Calculated properties

ωB97M-V/SMD//B3LYP-D4 gives the aqueous cleavage of the Si-O bond of Si(OH)3-OCH3 (a cluster model of deposited SiO2) by F⁻ (associative pathway, 3 additional explicit waters, etchant concentration 1 mol/L) (remark: this method missed its lab check) a gas-phase ΔE_el part of the activation Gibbs energy at 25 °C of -52.7 kJ/mol, a ΔΔG‡_solv (continuum model, 25 °C) of 49.3 kJ/mol, a zero-point energy contribution to the Gibbs free energy of activation at 25 °C of 11.7 kJ/mol, a thermal contribution to the activation enthalpy (excluding zero-point energy) at 25 °C of -8.3 kJ/mol and an entropic contribution (−TΔS‡) to the Gibbs free energy of activation at 25 °C of 71.7 kJ/mol.
ωB97M-V/SMD//B3LYP-D4 gives the attack of HF2⁻, accompanied by NH4⁺, that cleaves the Si–O bond of SiF3-OSi(OH)3 (a molecular model of SiO2) in water (explicit solvation by 3 extra waters, 1 molar etchant in preassociated form, associative channel) (remark: this method missed its lab check) a gas-phase ΔE_el part of the activation Gibbs energy at 25 °C of 124.2 kJ/mol, a ΔΔG‡_solv (continuum model, 25 °C) of -107.2 kJ/mol, a zero-point energy contribution to the Gibbs free energy of activation at 25 °C of -3.3 kJ/mol, a thermal contribution to the activation enthalpy (excluding zero-point energy) at 25 °C of -2.0 kJ/mol and an entropic contribution (−TΔS‡) to the Gibbs free energy of activation at 25 °C of 5.1 kJ/mol.
ωB97M-V/SMD//B3LYP-D4 gives the aqueous oxidation of the Si-H bond of Si-H at a corner of a ten-atom cage cut from silicon and capped with H, as on a (111) face (a cluster model of silicon) by peracetic acid (extra explicit H2O: 3, etchant: 1 mol/L, mechanism: one-step oxidation) (remark: this method missed its lab check; B3LYP-D4 and ωB97M-V disagree, so the saddle may be misplaced; probably too high, as this functional overestimates saddles with a long O-O bond) a gas-phase ΔE_el part of the activation Gibbs energy at 25 °C of 108.5 kJ/mol, a ΔΔG‡_solv (continuum model, 25 °C) of -14.6 kJ/mol, a zero-point energy contribution to the Gibbs free energy of activation at 25 °C of -6.2 kJ/mol, a thermal contribution to the activation enthalpy (excluding zero-point energy) at 25 °C of 3.7 kJ/mol and an entropic contribution (−TΔS‡) to the Gibbs free energy of activation at 25 °C of 47.2 kJ/mol.
ωB97M-V/SMD//B3LYP-D4 predicts that In-As bond oxidation in an aqueous medium with Br2 as the oxidizing agent (InAs represented by an InCl2(H2O)-AsH2 cluster) (extra explicit H2O: 3, etchant: 1 mol/L, mechanism: one-step oxidation) (remark: this method missed its lab check; rough, as its top isn't a saddle; the metal has fewer neighbors than in many solids, so may react far more easily than its film; the metal may hold too few waters; ωB97M-V's barriers on metals are below measured ones) has a gas-phase ΔE_el part of the activation Gibbs energy at 25 °C of -118.2 kJ/mol, a ΔΔG‡_solv (continuum model, 25 °C) of 67.7 kJ/mol, a zero-point energy contribution to the Gibbs free energy of activation at 25 °C of 7.9 kJ/mol, a thermal contribution to the activation enthalpy (excluding zero-point energy) at 25 °C of 0.3 kJ/mol and an entropic contribution (−TΔS‡) to the Gibbs free energy of activation at 25 °C of 58.1 kJ/mol.
ωB97M-V/SMD//B3LYP-D4 gives the aqueous cleavage of the Si-N bond of Si(OSi(OH)3)(OH)2-NHSiH3 (a cluster model of nitride with silica on it) by HF2⁻ (3 further explicit waters, etchant at 1 mol/L, associative path) (remark: this method missed its lab check; ωB97M-V's Si-N barriers are far below those from measured etch rates) a gas-phase ΔE_el part of the activation Gibbs energy at 25 °C of -89.7 kJ/mol, a ΔΔG‡_solv (continuum model, 25 °C) of 53.2 kJ/mol, a zero-point energy contribution to the Gibbs free energy of activation at 25 °C of 11.4 kJ/mol, a thermal contribution to the activation enthalpy (excluding zero-point energy) at 25 °C of -7.3 kJ/mol and an entropic contribution (−TΔS‡) to the Gibbs free energy of activation at 25 °C of 71.9 kJ/mol.
ωB97M-V/SMD//B3LYP-D4 gives the breaking of the Si–N bond by aqueous HF plus H3O⁺ in a Si(OSiH3)(NH2)2-NHSiH3 cluster representing silicon oxynitride (explicit solvation by 3 extra waters, 1 molar etchant in preassociated form, associative channel) (remark: this method missed its lab check; probably overstates the barrier, as another protonated group would leave first; ωB97M-V's Si-N barriers are far below those from measured etch rates) a gas-phase ΔE_el part of the activation Gibbs energy at 25 °C of 20.1 kJ/mol, a ΔΔG‡_solv (continuum model, 25 °C) of 14.9 kJ/mol, a zero-point energy contribution to the Gibbs free energy of activation at 25 °C of -8.1 kJ/mol, a thermal contribution to the activation enthalpy (excluding zero-point energy) at 25 °C of 3.2 kJ/mol and an entropic contribution (−TΔS‡) to the Gibbs free energy of activation at 25 °C of -9.7 kJ/mol.
ωB97M-V/SMD//B3LYP-D4 predicts that the aqueous oxidation of the Si-Si bond of SiH2(OH)-SiH2SiH3 (a cluster model of silicon) by H2O2 (3 further explicit waters, etchant at 1 mol/L, multistep oxidation) (remark: this method missed its lab check) has a gas-phase ΔE_el part of the activation Gibbs energy at 25 °C of -7.2 kJ/mol, a ΔΔG‡_solv (continuum model, 25 °C) of 53.2 kJ/mol, a zero-point energy contribution to the Gibbs free energy of activation at 25 °C of 3.8 kJ/mol, a thermal contribution to the activation enthalpy (excluding zero-point energy) at 25 °C of -4.6 kJ/mol and an entropic contribution (−TΔS‡) to the Gibbs free energy of activation at 25 °C of 62.0 kJ/mol.
ωB97M-V/SMD//B3LYP-D4 predicts that HCl attack in aqueous solution that breaks the Si–Si bond of the silicon model compound SiH3-SiH3 (extra explicit H2O: 3, etchant: 1 mol/L, preassociated, pathway: direct, no adduct) (remark: this method missed its lab check) has a gas-phase ΔE_el part of the activation Gibbs energy at 25 °C of 98.1 kJ/mol, a ΔΔG‡_solv (continuum model, 25 °C) of 0.4 kJ/mol, a zero-point energy contribution to the Gibbs free energy of activation at 25 °C of -3.7 kJ/mol, a thermal contribution to the activation enthalpy (excluding zero-point energy) at 25 °C of 6.7 kJ/mol and an entropic contribution (−TΔS‡) to the Gibbs free energy of activation at 25 °C of 30.0 kJ/mol.
ωB97M-V/SMD//B3LYP-D4 predicts that Si–O bond cleavage in Si(OH)3-OSi(OH)3 (a cluster model of SiO2) by F⁻ in aqueous solution (1 further explicit water, etchant at 1 mol/L, associative path) (remark: this method missed its lab check; with so few waters the separated reactants lie too high, so the etchant seems too reactive) has a gas-phase ΔE_el part of the activation Gibbs energy at 25 °C of 67.6 kJ/mol, a ΔΔG‡_solv (continuum model, 25 °C) of -15.1 kJ/mol, a zero-point energy contribution to the Gibbs free energy of activation at 25 °C of -3.0 kJ/mol, a thermal contribution to the activation enthalpy (excluding zero-point energy) at 25 °C of 0.8 kJ/mol and an entropic contribution (−TΔS‡) to the Gibbs free energy of activation at 25 °C of -2.9 kJ/mol.
ωB97M-V/SMD//B3LYP-D4 gives the breaking of the P-O bond in PH(O)(OCH2CH3)-OCH2CH3 with OH⁻ as the aqueous etching species (associative pathway, 3 additional explicit waters, etchant concentration 1 mol/L) (remark: this method missed its lab check) a gas-phase ΔE_el part of the activation Gibbs energy at 25 °C of -55.1 kJ/mol, a ΔΔG‡_solv (continuum model, 25 °C) of 53.6 kJ/mol, a zero-point energy contribution to the Gibbs free energy of activation at 25 °C of 11.7 kJ/mol, a thermal contribution to the activation enthalpy (excluding zero-point energy) at 25 °C of -1.6 kJ/mol and an entropic contribution (−TΔS‡) to the Gibbs free energy of activation at 25 °C of 57.9 kJ/mol.
ωB97M-V/SMD//B3LYP-D4 predicts that aqueous-phase Si–N bond breaking by NH3 in silicon nitride modeled by the SiF3-NHSiH3 cluster (associative pathway, 3 additional explicit waters, etchant concentration 1 mol/L) (remark: this method missed its lab check; ωB97M-V's Si-N barriers are far below those from measured etch rates) has a gas-phase ΔE_el part of the activation Gibbs energy at 25 °C of 4.5 kJ/mol, a ΔΔG‡_solv (continuum model, 25 °C) of 51.3 kJ/mol, a zero-point energy contribution to the Gibbs free energy of activation at 25 °C of -5.9 kJ/mol, a thermal contribution to the activation enthalpy (excluding zero-point energy) at 25 °C of 0.3 kJ/mol and an entropic contribution (−TΔS‡) to the Gibbs free energy of activation at 25 °C of -1.5 kJ/mol.
ωB97M-V/SMD//B3LYP-D4 gives In–O bond cleavage in In(OH)2(H2O)-OIn(OH)2(H2O) (In2O3 cluster model) by two HF molecules in aqueous solution (reactants plus 3 explicit H2O, preformed etchant complex conc. 1 M, incoming group attaches to the metal first) (remark: this method missed its lab check; the metal has fewer neighbors than in many solids, so may react far more easily than its film; the metal may hold too few waters; ωB97M-V's barriers on metals are below measured ones; forms with a further bridge, which can be much lower, were left out) a gas-phase ΔE_el part of the activation Gibbs energy at 25 °C of 41.9 kJ/mol, a ΔΔG‡_solv (continuum model, 25 °C) of 7.5 kJ/mol, a zero-point energy contribution to the Gibbs free energy of activation at 25 °C of -6.7 kJ/mol, a thermal contribution to the activation enthalpy (excluding zero-point energy) at 25 °C of -1.1 kJ/mol and an entropic contribution (−TΔS‡) to the Gibbs free energy of activation at 25 °C of 0.3 kJ/mol.